Crystal  Method  Remark  log10 of the rate constant for desorption in s⁻¹ at 200 °C  log10 of the rate constant for desorption in s⁻¹ at 300 °C  log10 of the rate constant for desorption in s⁻¹ at 400 °C
AlH(CH3)2 adsorbate on NiAl(100), Al-terminated  detailed balance with unit sticking on optB88-vdW//rev-vdW-DF2  the same calculation in rev-vdW-DF2 missed its lab check on binding energies; some starts fell apart, so it may be short-lived  -4.4  -0.6  2.1
SiCl3N(C(CH3)(NCH(CH3)2))(CH(CH3)2) adsorbed on Ni/Si-terminated NiSi(010) (axes b < a < c)  detailed balance with unit sticking on r²SCAN+rVV10//rev-vdW-DF2  the same calculation in rev-vdW-DF2 missed its lab check on binding energies; a lower, chelated state may have been missed  2.7  5.7  7.8
MoOI3–MoSi2(110) adsorption system (tetragonal substrate, molybdenum/silicon surface termination)  detailed balance with unit sticking on optB88-vdW//rev-vdW-DF2  the same calculation in rev-vdW-DF2 missed its lab check on binding energies  -36.9  -27.1  -20.2
Al(N(CH3)2)Cl2 adsorbed on Al/Cu-terminated η2-CuAl(001) (axes b < c < a)  detailed balance with unit sticking on RPBE//rev-vdW-DF2  the same calculation in rev-vdW-DF2 missed its lab check on binding energies  3.2  5.8  7.6
Al(N(CH3)2)(CH3)2 adsorbed on Al-terminated D0₂₃-ZrAl3(110)  detailed balance with unit sticking on r²SCAN+rVV10//rev-vdW-DF2  the same calculation in rev-vdW-DF2 missed its lab check on binding energies; some starts fell apart, so it may be short-lived  -3.3  0.7  3.4
SiBr3Cl adsorbed on Sc/Si-terminated ScSi(010) (axes c < a < b)  detailed balance with unit sticking on optB88-vdW//rev-vdW-DF2  the same calculation in rev-vdW-DF2 missed its lab check on binding energies  -19.8  -13.6  -9.3
HF* on Al/Cu-terminated θ-CuAl2(101)  detailed balance with unit sticking on rev-vdW-DF2  this method missed its lab check on binding energies  11.5  11.9  12.2
c-C(CH3)(SiI3)CHCHCHCH adsorbed on HfSi(210) with Si termination (cell axes b < c < a)  detailed balance with unit sticking on r²SCAN+rVV10//rev-vdW-DF2  the same calculation in rev-vdW-DF2 missed its lab check on binding energies; an adsorbate has partly split; some starts fell apart, so it may be short-lived  -6.6  -2.2  0.8
Al(CH3CH(CH2)CH3)2Cl(ads) on aluminum/ruthenium-terminated RuAl(110)  detailed balance with unit sticking on optB88-vdW//rev-vdW-DF2  the same calculation in rev-vdW-DF2 missed its lab check on binding energies  -7.9  -3.1  0.3
MoOBr3 adsorbate on Mo5Si3(110), Si-terminated  detailed balance with unit sticking on r²SCAN+rVV10//rev-vdW-DF2  the same calculation in rev-vdW-DF2 missed its lab check on binding energies  -20.0  -13.1  -8.3
NiI2 adsorbate on Ni2Al3(10-11), Al-terminated  detailed balance with unit sticking on r²SCAN+rVV10//rev-vdW-DF2  the same calculation in rev-vdW-DF2 missed its lab check on binding energies  -40.6  -30.5  -23.5
F atom adsorbed on the Co/Si-terminated (110) surface of CoSi2  detailed balance with unit sticking on RPBE//rev-vdW-DF2  the same calculation in rev-vdW-DF2 missed its lab check on binding energies  -34.0  -25.6  -19.6
CH3CHCH2 on Rh(100)  detailed balance with unit sticking on optB88-vdW//rev-vdW-DF2  the same calculation in rev-vdW-DF2 missed its lab check on binding energies  2.3  4.8  6.6
AlF3 on Pt(111)  detailed balance with unit sticking on RPBE//rev-vdW-DF2  the same calculation in rev-vdW-DF2 missed its lab check on binding energies  12.7  13.2  13.4
SiH3Br adsorbed on the TiSi2 (131) facet terminated by silicon and titanium (C54 structure, a axis shortest, c axis longest)  detailed balance with unit sticking on r²SCAN+rVV10//rev-vdW-DF2  the same calculation in rev-vdW-DF2 missed its lab check on binding energies; some starts fell apart, so it may be short-lived  -1.4  1.7  3.8
NO on Si/Ti-terminated Ti5Si3(0001)  detailed balance with unit sticking on RPBE//rev-vdW-DF2  the same calculation in rev-vdW-DF2 missed its lab check on binding energies; the program warned about an electronic state  -21.8  -15.1  -10.4
Ti(CH3)Cl3 adsorbate on Al3Ti(110), Al-terminated  detailed balance with unit sticking on RPBE//rev-vdW-DF2  the same calculation in rev-vdW-DF2 missed its lab check on binding energies  9.7  11.2  12.3